First-principles data

| Compound | System | Functional | Remark | A_iso(¹¹¹Cd) [MHz] | Anisotropic ¹¹¹Cd hyperfine coupling constant b (A∥ = a + 2b) [MHz] |
|---|---|---|---|---|---|
| GaN | Cd_Ga center, charge 0, spin 1/2, about Cs symmetry, nucleus: Cd with 4 N at 2.14 to 2.26 Å, part of the defect, 2.26 Å from the atom with the most spin | HSE06 | the isotropic part lacks core polarization | 421 | -47.5 |